r2SCAN meta-GGA predicts that a Zn atom (bonded to 3 O; to 4 O without the defect; 2.10 Å from the defect) at an O vacancy (charge 0; the missing O was bonded to 2 Ga and 1 Zn; nearest metals In at 2.1 Å, Zn at 2.1 Å, Ga at 2.2 Å, Ga at 2.9 Å and In at 3.2 Å) in InGaZnO4 in the amorphous phase (remark: such values missed their lab check; a learned potential made the glass) has a C_Q(⁶⁷Zn) of 13.2 MHz and a ηQ of 0.71.